First-principles data

| Crystal | Symmetry | Case | Method | Remark | Result |
|---|---|---|---|---|---|
| beta-Si3N4 | P63/m | vacancy on the N sublattice, charge +2, spin 1/2, on the N site with 3 Si at a mean 1.73 Å, about Cs symmetry, nucleus: N with 3 Si at 1.68 to 1.76 Å, 4.71 Å from the atom with the most spin | HSE06 | this charge is never the stable one | integrated p spin density inside the atomic PAW sphere 0.025 electrons |
| H2S on clean monoclinic ZrO2(-111) | - | adsorbed without dissociation, 0.75/nm² | ωB97M-V//r²SCAN+rVV10 | not checked against measurements; at best metastable, as a reacted form is lower in r2SCAN+rVV10 | ΔE_ads (negative means binding) -0.79 eV |